First-principles data

With r²SCAN+rVV10 on rescaled PBEsol geometries, we obtain for the step along [011] on the (100) surface of Pt (Fm-3m) (unreconstructed, one layer high, from the vicinal (5 -1 1) surface with terraces 6.9 Å wide) (remark: such dipoles came out smaller than the few measured ones) a dipole moment per step-edge period μ_step (positive for a work function decrease) of 0.068 D.